Calculated properties

Formula, Space group, Functional, Result
Fe2CoCu, Pmmm, GGA-PBE, average DOS within approximately ±0.2 eV of the Fermi level 0.889 states/eV per atom; average band velocity magnitude at EF 2.962 10⁵ m/s; electron spin polarization in an energy window around EF -58.25 %; highest spin moment of any atom 2.588 μ_B
ordered MoSi0.5Ge0.5, #4, GGA-PBE, average DOS within approximately ±0.2 eV of the Fermi level 0.700 states/eV per atom